We ran DD-r2SCAN on interstitial Mo in 4H-SiC (P63mc) (net spin 1 μB at charge +1 and 0 μB at charge 0) and found that its (0/+1) defect level above the top of the valence band is 2.09 eV and its (0/+1) defect level below the bottom of the conduction band is 1.42 eV.